Calculated properties

Within PBEsol, Ti diffusion along the (21-31) twin boundary in hcp Ru (remark: the same calculation in r2SCAN missed its lab check) is found to have a migration energy of the substitutional titanium–ruthenium vacancy complex along [$\bar{1}$2$\bar{1}$$\bar{3}$] of 2.22 eV and a migration barrier of the pair of substitutional Ti and a vacancy on Ru sites (in the plane, perpendicular to [-12-1-3]) of 2.22 eV.